Simulation summary

* tetragonal Pb<sub>4</sub>MoWCr<sub>2</sub>O<sub>12</sub> in I4/mmm: DFT (LDA) (remark: not the ground state) volume per atom 12 Å³/atom
* MoSeTe in P63mc: MACE-MPA-0+D3(BJ) (machine-learned potential) volume per atom 22 Å³/atom